Cs3FTe (space group Pm-3m) by r²SCAN+rVV10 → heat of formation -2.0 eV per atom